Calculated properties

crystal, space group, system, theory, remark, result
Cu2 Ge1 Hg1 Se3 Te1, Amm2, -, GGA-PBEsol, -, energy per atom referenced to the Cm atomic arrangement 6.631 meV/atom
hafnium molybdate, P-3m1, -, rVV10, doubtful: it relaxed to a cell whose proportions differ from the given one's by over 8%, lowest zone-centre optic mode frequency (negative when imaginary) 19.67 1/cm
Al1 Mo5 Ti4, P4/mmm, -, PET-OMAD-S (machine-learned potential), -, volume 15.3 Å³ per atom
Sr2Te3, P-1, -, HSE, -, calculated E_g 1.36 eV
PtAgCu2, P2/m, -, HSE, doubtful: it includes the strain energy of another functional's geometry, formation energy -0.05 eV/atom
Cl1 F1 Na1, I4/mmm, -, HSE, -, lattice constant a 3.370 Å; length of lattice vector c 18.82 Å; crystallographic density D_x 2.406 g/cc; average nearest-neighbor distance 2.190 Å; d_min(Na–first shell) 2.291 Å; maximum first-shell bond length around sodium 2.384 Å
I3 Lu1 O9, P2_1/c, -, PBEsol+SOC, -, calculated E_g 3.07 eV
Ba2HgAs2, Cmc21, -, r²SCAN, -, calculated E_g 0.35 eV
ordered Mg0.5Cd0.5Ni2Ga, Cmmm, -, vdW-DF2, without LO-TO splitting, ω_max(Γ) 283 1/cm
Al2 Co2 Si1, P-3m1, -, SCAN, -, mean density of states in a window of roughly ±0.2 eV centred on E_F 0.588 states/eV per atom
ordered In0.6Ga0.4As0.6Sb0.4, I-4m2, -2.4% [100] uniaxial strain, GGA-PBEsol, -, volume 28.0 Å³ per atom
Sc3 Y4, I4/mmm, -, PET-OMat-S (machine-learned potential), -, "elastic modulus C44 26.74 GPa; ν_H 0.316; polycrystalline longitudinal sound velocity 3.945 km s⁻¹; speed of sound (shear waves, polycrystal) 2.047 km s⁻¹; Debye temperature from elastic wave velocities 222.1 K"